Q: What does r²SCAN give for Sr2(HF2)(PF6)F2 (P-1, no. 2)?
A: The electron DOS effective mass is 0.62 m0, the effective density of states at the conduction band edge at 300 K is 1.2e+19 cm⁻³, the energy offset of the second conduction band from the first is 1.77 eV, the valence-band hole effective mass is 11 m0, the hole density-of-states effective mass is 14 m0 and the effective density of states in the valence band at 300 K is 1.3e+21 cm⁻³.

Task: estimate the r²SCAN result for Ba2TeO5 (C2, no. 5).
Answer: electron DOS effective mass 0.60 m0, effective density of states at the conduction band edge at 300 K 1.2e+19 cm⁻³, energy offset of the second conduction band from the first 2.05 eV, valence-band hole effective mass 3.9 m0, hole density-of-states effective mass 9.3 m0 and effective density of states in the valence band at 300 K 7.1e+20 cm⁻³

Task: estimate the r2SCAN+U+rVV10 result for CsCoScCl6 (C2).
Answer: electron DOS effective mass 9.2 m0, effective density of states at the conduction band edge at 300 K 7e+20 cm⁻³, splitting between the lowest CB and the next like-spin CB 0.50 eV, energy distance to the bottom of the conduction band of opposite spin 0.62 eV, valence-band hole effective mass 7.1 m0 and hole density-of-states effective mass 5.2 m0

Task: estimate the r²SCAN result for α-NaCuPO4.
Answer: electron DOS effective mass 20 m0, effective density of states at the conduction band edge at 300 K 2.2e+21 cm⁻³, splitting between the lowest CB and the next like-spin CB 0.00 eV, valence-band hole effective mass 8.1 m0, hole density-of-states effective mass 6.6 m0 and effective density of states in the valence band at 300 K 4.2e+20 cm⁻³

Q: What does r²SCAN give for CaBi6V4O20 (P-1, no. 2)?
A: The electron DOS effective mass is 4.3 m0, the effective density of states at the conduction band edge at 300 K is 2.3e+20 cm⁻³, the energy offset of the second conduction band from the first is 0.12 eV, the valence-band hole effective mass is 3.4 m0, the hole density-of-states effective mass is 4.3 m0 and the effective density of states in the valence band at 300 K is 2.2e+20 cm⁻³.

Q: What does r2SCAN+U give for La2ZnMnO6 (C2/m)?
A: The electron DOS effective mass is 1.1 m0, the effective density of states at the conduction band edge at 300 K is 3e+19 cm⁻³, the splitting between the lowest CB and the next like-spin CB is 0.64 eV, the valence-band hole effective mass is 1.4 m0, the hole density-of-states effective mass is 4.2 m0 and the effective density of states in the valence band at 300 K is 2.1e+20 cm⁻³.

Q: What does r²SCAN give for HfTe3O8 (Ia-3, no. 206)?
A: The electron DOS effective mass is 2.1 m0, the effective density of states at the conduction band edge at 300 K is 7.8e+19 cm⁻³, the energy offset of the second conduction band from the first is 0.00 eV, the valence-band hole effective mass is 9.9 m0, the hole density-of-states effective mass is 12 m0 and the effective density of states in the valence band at 300 K is 1.1e+21 cm⁻³.

Task: estimate the r2SCAN+rVV10 result for CsKLiBi (R3m, no. 160).
Answer: electron DOS effective mass 0.12 m0, effective density of states at the conduction band edge at 300 K 1.1e+18 cm⁻³, energy offset of the second conduction band from the first 2.88 eV, valence-band hole effective mass 1.4 m0, hole density-of-states effective mass 4.7 m0 and effective density of states in the valence band at 300 K 2.5e+20 cm⁻³